Simulation summary

When interstitial I in TaN in P-62m (most stable site, I takes a site of N and pushes that atom out, I next to 5 Ta and 5 N, host Ta/N displaced off the lattice sites) is calculated with r2SCAN meta-GGA, the nearest I–Ta separation is 2.42 Å, the nearest I–N separation is 2.70 Å, the off-center displacement of I from the vacancy at the nearest ideal N site is 0.59 Å and the separation between the iodine atom and the closest vacant tantalum lattice site is 1.5 Å.